{"compound": "tetragonal LiSr2AuO4", "space_group": "P4/mmm, tetragonal", "system": "-1% (001) biaxial strain", "method": "r²SCAN", "volume [Å^3/atom]": 14}
{"compound": "HfZr7C4As", "space_group": "R3m", "method": "r²SCAN", "formation enthalpy [eV/atom]": -0.9}